With r2SCAN+rVV10, we obtain for the band of the bend of OH bonded to Hf and Si (one mode per cell) at the reacting site after the step Hf-O-H* + Hf(NMe2)4 → Hf-O-Hf(NMe2)3* + HNMe2 (earlier: HfCl4 binds at O-H and loses Cl as HCl, then H2O replaces the grafted group's Cl with OH, releasing HCl (three times)) on low-cristobalite SiO2(101) (single-silanol coverage: 4.9 nm⁻²) (1.6 nm² cell) (remark: not checked against measurements; the product may have lower forms) an IR intensity per cell from the dynamic dipole normal to the surface of 1.0 km/mol.